Calculated properties

Within r²SCAN+rVV10, Sr4GeTe5 (I4) is found to have a rate of change of the band gap with pressure of -67.1 meV/GPa, a theoretical dE_g/d ln V of 2.41 eV, a theoretical slope of the minimum direct gap vs. ln(V/V0) of 2.03 eV and a B of 35.9 GPa.